crystal	symmetry	case	method	remark	substitution energy [eV]
Hf3Zr2N5	C2/m	C substituting for N (next to 6 Hf), 1 in 15	DFT (r2SCAN)	doubtful: it includes the strain energy of another functional's geometry	1.00